Computed values

Crystal  Case  Method  Remark  Free-electron-to-donor ratio n/ND
Mo_Zn-doped Zn2SnO4 (P4122) at 12.5% site fraction, 3.1×10²¹ Mo/cm³  periodic neutral impurity centers, 6 O in the first coordination shell, pristine r2SCAN lattice vectors, non-SOC calculation  HSE06 on r2SCAN geometries  not checked against measurements; one dopant per cell can't show mixed charge states  1
F_O-doped Zn2SnO4 (P4122) at 6.25% site fraction, 3.1×10²¹ F/cm³  neutral dopants in a periodic cell, adjacent to 3 Zn and 1 Sn, pure-host r2SCAN lattice, point group 1 at the site, spin-orbit coupling excluded  TASK on r2SCAN geometries  not checked against measurements; another form is close in energy, and other methods may prefer it  1